LAK on r2SCAN geometries gives an O atom (neighbours Ga at 2.00 Å (which has 5 O), Ga at 2.02 Å (4 O), In at 2.25 Å (4 O), In at 2.27 Å (3 O); 3.01 Å from the defect) at an O vacancy holding one H (charge 0; as H on metal; the missing O was bonded to 2 In and 2 Zn; nearest metals In at 1.8 Å, In at 2.2 Å, Zn at 2.3 Å, Zn at 2.5 Å and Ga at 4.0 Å) in amorphous InGaZnO4 of low density (5.24 g/cm³) (remark: not checked against measurements; a learned potential made the glass; this form is never the stable one in HSE06) a ¹⁷O isotropic hfcc of -140 MHz, a principal ¹⁷O hyperfine coupling constant of smallest magnitude of -124 MHz, a ¹⁷O hyperfine tensor eigenvalue of second-largest magnitude of -124 MHz and a largest-magnitude ¹⁷O A-tensor principal component of -172 MHz.
HSE06 on r2SCAN geometries predicts that an O atom (neighbours Ga at 1.83 Å (which has 4 O), Ga at 1.90 Å (3 O), Ga at 1.94 Å (5 O); 2.32 Å from the defect) at an O vacancy holding two H (charge +1; as H2; the missing O was bonded to 4 Ga; nearest metals Ga at 1.9 Å, Ga at 2.2 Å, Ga at 2.3 Å, Ga at 2.3 Å and Ga at 3.3 Å) in indium gallium oxide (amorphous, 1 In per 2 Ga) (remark: not checked against measurements; a learned potential made the glass; this form is never the stable one in HSE06) has a ¹⁷O isotropic hfcc of -35.3 MHz, a principal ¹⁷O hyperfine coupling constant of smallest magnitude of -24.3 MHz, a ¹⁷O hyperfine tensor eigenvalue of second-largest magnitude of -24.5 MHz and a largest-magnitude ¹⁷O A-tensor principal component of -57.3 MHz.